Computed values

When trigonal FeGa2O4 (iron gallium oxide) in P-3m1, #164 is calculated with rVV10 (remark: without LO-TO splitting), the highest phonon wavenumber at q = 0 (without LO–TO splitting) is 644 cm^-1.

We ran PET-OMat-S (machine-learned potential) on hexagonal TiHfCAs in P-6m2, #187 (remark: without LO-TO splitting) and found that its highest phonon wavenumber at q = 0 (without LO–TO splitting) is 544 cm^-1.

We ran GGA-PBEsol on orthorhombic TiCoNiAl intermetallic in Pmmm, #47 (remark: without LO-TO splitting) and found that its highest phonon wavenumber at q = 0 (without LO–TO splitting) is 357 cm^-1.

We ran PET-OMat-S (machine-learned potential) on hexagonal ordered Si0.5Sn0.5 in P63mc, #186 (remark: without LO-TO splitting) and found that its highest phonon wavenumber at q = 0 (without LO–TO splitting) is 336 cm^-1.

We ran HSE06 on BAl3P3Sb in P3m1 (remark: without LO-TO splitting) and found that its highest phonon wavenumber at q = 0 (without LO–TO splitting) is 689 cm^-1.

When ZnNbPt2 in P4/mmm (on the lattice of MgNbPt2) is calculated with GGA-PBEsol (remark: without LO-TO splitting), the highest phonon wavenumber at q = 0 (without LO–TO splitting) is 217 cm^-1.

When cubic lithium arsenide in Fm-3m, #225 is calculated with PET-OMAD-S (machine-learned potential) (remark: without LO-TO splitting), the highest phonon wavenumber at q = 0 (without LO–TO splitting) is 380 cm^-1.

We ran WC on tetragonal AgCuHgSnS4 in I-4, #82 (remark: without LO-TO splitting) and found that its highest phonon wavenumber at q = 0 (without LO–TO splitting) is 331 cm^-1.